formula  symmetry  system  method  remark  median ħω of optical transitions [eV]
BiSbNb2O8  Cm  2 + 2 superlattice  r2SCAN meta-GGA  -  6.138
GaPO4  I-4  -  HSE06 hybrid DFT  -  14.69
cesium lanthanum cadmium sulfide CsLaCdS3  Cmcm, no. 63  -  HSE12s  -  7.027
TiGeO4  Cmmm  1 + 1 superlattice  AM05  -  6.191
potassium indium oxide KInO2  P63/mmc, no. 194  -  MGGAC  -  9.579
silver scandium sulfide AgScS2  I-42d, no. 122  -  HSE06 hybrid DFT  -  6.236
RbCuC2  P42/mmc  -  mBJ  -  5.508
lanthanum potassium fluoride LaKF4  P4/mmm, no. 123  -  MS1  -  13.09
Mg2HgAs2  P3m1  -  r2SCAN meta-GGA  -  2.833
HfTiGe2O8  I-4  1 + 1 superlattice  DFT (PBEsol)  -  7.173
cadmium mercury oxide CdHgO2  P21/c, no. 14  2 + 2 superlattice  rev-vdW-DF2  -  3.899
TlAgS  P4/nmm  -  WC  -  2.746
Ga2Se2Te  I41md, no. 109  -  HSE06 hybrid DFT  -  5.932
reidite (ZrSiO4)  I41/a  -  SCAN  -  9.847
SiGe  P21  2 + 2 superlattice  DFT-LDA  -  2.364
chalcopyrite CuAlS2  I-42d  -  HSE06 hybrid DFT  -  7.846
zirconium hafnium oxide ZrHfO4  I41/a, no. 88  -  DD-RSH-CAM  doubtful: a label or description may not fit the structure that was computed  11.35
LaGaSe2  Pmn21  -  HSE06 hybrid DFT  -  4.419
K2Na2PoTe  P4/nmm, no. 129  2 + 2 superlattice  sX-LDA  -  4.551
chalcopyrite CuGaS2  I-42d  -  mBJ  -  6.421
barium cadmium bismuth hydride BaCdBiH  P4/nmm, no. 129  -  r2SCAN meta-GGA  -  3.008
cubic CaTiO3  Pm-3m, no. 221  -  DFT (PBEsol)  -  5.962
LiSeAsS  Pm  -  HSE06 hybrid DFT  -  1.500
CaMgPN3  Cm, no. 8  2 + 2 superlattice  DFT (PBEsol)  -  7.941
Rb2Pb2AsBi  P3m1, no. 156  -  TM  -  2.117
ZnCdC2N4  R-3m, no. 166  2 + 2 superlattice  DFT (PBEsol)  -  6.530
lanthanum yttrium aluminum oxide LaYAl2O6  P4/mmm, no. 123  1 + 1 superlattice  r2SCAN meta-GGA  -  9.389
LiNbO3-type ZnGeO3  R3c  -  PBEsol+D3  -  9.030
barium calcium magnesium antimonide BaCaMg4Sb4  Cmmm, no. 65  1 + 1 superlattice  r2SCAN meta-GGA  -  3.334
zirconium tin sulfide ZrSnS4  C2/m, no. 12  -  r²SCAN+D3(BJ)  -  5.041
Zn4SeTe3  R3m  -  CAM-B3LYP  -  8.168
potassium niobium oxide KNbO3  P4mm, no. 99  -  HSE06+BSE  -  6.252